Simulation summary

compound  system  method  Fe–C interatomic distance (central atom to ligand) [Å]  Fe–O interatomic distance (central atom to ligand) [Å]  smallest C–Fe–C bond angle [deg]  ∠(C–Fe–C)_max [deg]  minimum C-Fe-O angle [deg]  largest ∠C–Fe–O [deg]
gaseous Fe(CO)3(thf)⁻  doublet, anion of: tricarbonyl(tetrahydrofuran)iron  ωB97X-D3(BJ)  1.771  2.176  99  120  109  113